DFT results

We ran r²SCAN on Sc10In3Te3 in P-62m and found that its electron occupation of the 3d subshell per scandium atom is 1.9, its centroid of the occupied Sc 3d PDOS (EF = 0) is -1.47 eV, its electron occupation of the 5s subshell per indium atom is 1.3, its centroid of the occupied In 5s PDOS (EF = 0) is -5.83 eV, its electron occupation of the 5p subshell per indium atom is 2.9 and its centroid of the occupied In 5p PDOS (EF = 0) is -1.78 eV.
We ran r²SCAN on YSc2Au4Zn in R-3m and found that its Y 4d partial density of states at the Fermi level per eV per Y atom is 0.48, its Sc 3d partial density of states at the Fermi level per eV per Sc atom is 0.75, its Au 5d partial density of states at the Fermi level per eV per Au atom is 0.058 and its Zn 3d partial density of states at the Fermi level per eV per Zn atom is 0.005.
When Ru5Zn2B4 in Pbam is calculated with r²SCAN, the reflectivity for light of wavelength 450 nm is 48 %, the reflectivity for light of wavelength 550 nm is 50 %, the reflectivity for light of wavelength 633 nm is 52 % and the reflectivity for light of wavelength 650 nm is 52 %.
We ran r²SCAN on La2RuAgGa in P21/m and found that its mean La Bader volume is 24.7 Å3, its mean Ru Bader volume is 24.4 Å3, its mean Ag Bader volume is 29.2 Å3 and its mean Ga Bader volume is 20.3 Å3.
We ran r²SCAN on Sc2Ni5GaB2 in P4/mbm and found that its average interband dielectric loss factor ε″ over the 800–2500 nm band is 29.
When NaPm(SO4)2 in P21/m is calculated with r²SCAN (remark: 4f levels left out), the distance to the convex hull is 8 meV/atom and the volumetric mass density is 3.78 g/cm³.
When ordered Sr0.75Ca0.25I2 in R-3m is calculated with HSE06, the theoretical Eg is 4.50 eV.
We ran r²SCAN on hexagonal lithium borohydride and found that its magnitude of CQ(B) is 0.150 MHz and its highest nuclear quadrupole resonance frequency of boron is 0.075 MHz.